Calculated properties

orthorhombic Pt$_{2}$RhAs$_{4}$P$_{2}$ (No. 61), slab: large / DFT (r2SCAN) (remark: −0.41 eV and −0.46 eV on other faces) / ΔE_S* (r2SCAN) 0.03 eV
monoclinic GaCu$_{11}$La (No. 12) / DFT (r2SCAN) / ΔE_S* (r2SCAN) -2.27 eV
trigonal Bi$_{2}$Sn$_{6}$Cu$_{5}$Ni$_{2}$ (No. 164), (0001)-oriented surface, slab: large / DFT (r2SCAN) / ΔE_S* (r2SCAN) -0.22 eV
Ni2Cu5Sn4Sb4 (P-3m1), (0001) surface, slab: large / DFT (r2SCAN) / ΔE_S* (r2SCAN) 0.00 eV